First-principles data

Si(100)(2×1)-H, one H atop each dimer atom, etch step (*Si)2(*SiH)SiF + HF(g) → (*Si)2SiF2 + *SiH2 (HF breaking the Si-Si dimer bond), 1.18 nm^2 surface supercell / transition-state theory on ωB97M-V//r²SCAN+rVV10 (remark: r2SCAN+rVV10 missed its lab check on barriers) / lg(r/s⁻¹) per free surface site at 25 °C, starting from the gas at a pressure of 1 Torr -17.0 / lg(r/s⁻¹) per free surface site at 250 °C, starting from the gas at a pressure of 1 Torr -8.3 / lg(r/s⁻¹) per free surface site at 600 °C, starting from the gas at a pressure of 1 Torr -3.6 / log10 k (k in s⁻¹) at 25 °C, starting from the adsorbed state -13.2 / log10 k (k in s⁻¹) at 250 °C, starting from the adsorbed state -2.2 / log10 k (k in s⁻¹) at 600 °C, starting from the adsorbed state 3.7
corundum (Al<sub>2</sub>O<sub>3</sub>), Al<sub>i</sub> center, charge state +1 / DFT-r2SCAN (remark: such values missed their lab check) / mean initial-state O 1s binding energy shift of 3 atoms at 1.9 Å from the defect centre, relative to the pristine crystal 1.12 eV / mean initial-state O 1s binding energy shift of 3 atoms at 2.2 Å from the defect centre, relative to the pristine crystal -0.46 eV / initial-state O 1s core-level binding energy shift relative to the pristine crystal for an atom 3.2 Å from the defect center 0.36 eV / mean initial-state O 1s binding energy shift of 3 atoms at 3.8 Å from the defect centre, relative to the pristine crystal 0.69 eV
monoclinic HfO<sub>2</sub> in P2<sub>1</sub>/c, C<sub>i</sub> center, lowest-energy structure on the migration pathway / DFT-PBEsol (remark: a rival form or path lies close; not checked against measurements) / lowest principal value of the force dipole tensor at defect charge q = +4, Fermi level at the top of the valence band (positive when it dilates the crystal) 10.8 eV / P<sub>2</sub> (principal elastic dipole components ordered P<sub>1</sub> ≤ P<sub>2</sub> ≤ P<sub>3</sub>, positive = expansive), q = +4, E<sub>F</sub> = E<sub>VBM</sub> 13.8 eV / highest principal component of the elastic dipole tensor, P<sub>max</sub> (charge state +4, Fermi level at the valence band maximum, positive for expansion of the host) 22.5 eV
Pca2_1 ZrO<sub>2</sub> (100) slab in vacuum (6 cation layers), polar axis ∥ c, surface O-to-Cl exchange (2 Cl per O) at a coverage of 1 exchanged O per 26 Å² on each face / r²SCAN on r²SCAN+rVV10 geometries (remark: not checked against measurements) / E<sub>surf</sub> (mean of both faces, relative to the crystal and free HCl and H2O at 0 K) 0.97 J m-2 / formation energy relative to bulk monoclinic P21/c and gas-phase HCl and H<sub>2</sub>O at 0 K 309.9 meV per cation / energy of the uncleaved crystal above the bulk monoclinic phase (space group P21/c) 50.0 meV per cation / energy of the exchange reaction between the bare film and HCl, evolving H<sub>2</sub>O, per O replaced by 2 Cl (negative if exothermic) -0.858 eV / absolute vacuum-level difference between the two surfaces 0.00 eV
gas-phase reaction Al(CH3CH(CH2)CH3)2(Me-amd) → Al(CH3NC(CH2)NCH3)(CH3CH(CH2)CH3) + CH3CH(CH3)CH3, Me-amd: N,N'-dimethylacetamidinate / RPBE//PBE0-D3(BJ) (remark: not checked against measurements) / reaction enthalpy at 298 K 82.5 kJ mol⁻¹
the reaction SiClI2* → SiI2* + Cl* on Si-terminated PtSi(011) (axes b < a < c) / RPBE//rev-vdW-DF2 (remark: not checked against measurements; a bond is so stretched that an adsorbate may be little more than its pieces) / Δ<sub>r</sub>E for separately adsorbed species -0.31 eV
amorphous In-Ga oxide (In:Ga = 1:1), O atom (bonded to 3 In and 1 Ga at 1.86 to 2.31 Å), defect-free, quenched sample 3 / DFT-r2SCAN (remark: such values missed their lab check; a learned potential made the glass) / C_Q (e²qQ/h) of ¹⁷O -1.98 MHz / asymmetry η<sub>Q</sub> of the quadrupole coupling tensor 0.71
orthorhombic LiLaGe<sub>2</sub> in Pnma, at the r2SCAN equilibrium geometry, lattice constants ordered b < a < c / DFT-r2SCAN / ρλ along the a axis at constant λ 58.2 ×10⁻¹⁶ Ω m² / ρ₀λ product along b (constant mean free path approximation) 29.7 ×10⁻¹⁶ Ω m² / resistivity–mean free path product for transport along c, constant-λ approximation 70.6 ×10⁻¹⁶ Ω m² / ρλ product (constant mean free path, from the direction-averaged conductivity) 46.2 ×10⁻¹⁶ Ω m²
F⁻-induced Si–Ge bond scission in the SiGe model cluster SiH<sub>2</sub>(GeH<sub>3</sub>)-GeH<sub>3</sub> in water, microsolvated by 3 extra waters, 1 mol/L etchant, associative route / ωB97M-V/C-PCM//B3LYP-D4 (remark: this method missed its lab check; no saddle was found, so a constrained structure stands in for it) / free energy of the second transition state (Si–Ge bond breaking) relative to the isolated reactants at 25 °C 68.1 kJ mol⁻¹ / TS3 free energy referenced to the free reactants (Si-O bond making, 25 °C) 67.8 kJ mol⁻¹
gas-phase reaction TaCl4(SMe) → TaCl4 + SMe / a collision-limit estimate on ωB97M-V//PBE0-D3(BJ) (remark: not checked against measurements) / upper limit of log10 k∞ (k∞ in s⁻¹) at 200 °C -8.7 / upper limit of log10 k∞ (k∞ in s⁻¹) at 300 °C -3.9 / upper limit of log10 k∞ (k∞ in s⁻¹) at 400 °C -0.6
amorphous InGaZnO4, In atom (bonded to 6 O; 2.93 Å from the defect) at interstitial H (charge +1; as a hydroxyl; nearest metals Ga at 2.3 Å, Zn at 2.6 Å, In at 2.8 Å, In at 2.9 Å and In at 3.0 Å) / DFT-r2SCAN (remark: not checked against measurements; a learned potential made the glass; includes a lasting rearrangement of the glass; without the cell's charged background, about 0.2 eV higher per unit of positive charge; with the core hole its sign may differ) / initial-state In 1s core-level binding energy shift relative to the In average in the defect-free film -0.08 eV / initial-state In 1s core-level binding energy shift relative to the same atom in the defect-free structure -0.04 eV
B33 HfPt, r2SCAN cell and atomic positions, with b > c > a / r²SCAN + Boltzmann transport with a constant mean free path (remark: this method missed its lab check; the lattice has imaginary phonons at 295 K in one or more functionals) / weak-field ordinary Hall coefficient at 295 K with the magnetic field along the a axis -2.90 ×10⁻¹⁰ m³/C / weak-field ordinary Hall coefficient at 295 K with the magnetic field along the b axis -1.19 ×10⁻¹⁰ m³/C / initial slope dρ_H/dB of the ordinary Hall resistivity at 295 K for B ∥ c (negative if electron-like) -0.015 ×10⁻¹⁰ m³/C / direction-averaged ordinary low-field Hall coefficient R<sub>H</sub> at 295 K (negative for electrons) -1.37 ×10⁻¹⁰ m³/C
gas-phase reaction ZnMe(O2CH) → ZnHMe + CO2 / CCSD(T)//PBE0-D3(BJ) (remark: not checked against measurements) / enthalpy of activation, ΔH‡, at T = 298 K for one step 150.2 kJ mol⁻¹
amorphous SiO2 with 4.1 OH per nm², carrying the product of O-H* + RuCp2 → O-Ru(C5H5)* + CpH, reaction Ru(C5H5)* + H2 → RuH* + CpH, at a gas pressure of 10 Pa, in a 1.45 nm² simulation cell / transition-state theory on optB88-vdW//r²SCAN+rVV10 (remark: not checked against measurements; a lower path may exist; a structure isn't fully relaxed; one patch of a glass that a learned potential made; the precursor's own reaction is doubtful; the product can fall back, so it assumes a further step that takes 1 s; the slab has a lower form) / log10 of the net turnover frequency in s⁻¹ at 150 °C, neglecting competing reactions -13.9 / log10 of the net turnover frequency in s⁻¹ at 250 °C, neglecting competing reactions -13.4 / log10 of the net turnover frequency in s⁻¹ at 350 °C, neglecting competing reactions -13.1 / log10 of the net turnover frequency in s⁻¹ at 450 °C, neglecting competing reactions -12.8
Si<sub>0.5</sub>Ge<sub>0.5</sub>(100)-(2×1), one H on each dimer atom, with 6.5 H nm⁻² subsequently substituted by I, reaction H(surface) + 1/2 I2(g) → I(surface) + 1/2 H2(g), 1.23 nm^2 surface supercell / HSE06//r²SCAN+rVV10 (remark: r2SCAN+rVV10 missed its lab check on metals; one random arrangement of the alloy) / average ΔE of reaction over the coverage range from zero to the present coverage -0.64 eV
MoCl<sub>4</sub>(a) → MoCl<sub>3</sub>(a) + Cl(a) on the Mo(110) facet / harmonic transition-state theory on rev-vdW-DF2 (remark: this method missed its lab check on barriers; the barrier may be too low, as DFT didn't follow the whole path; it probably has a faster way to split) / log10 k<sub>f</sub>(200 °C) in s⁻¹ 10.5 / log10 k<sub>f</sub>(300 °C) in s⁻¹ 11.0 / log10 k<sub>f</sub>(400 °C) in s⁻¹ 11.2 / log10 of the reverse reaction rate per site in s⁻¹ at unit coverages and 300 °C 13.1 / log10 of the fraction of gas-phase collisions with the surface that lead to reaction at 300 °C 0.0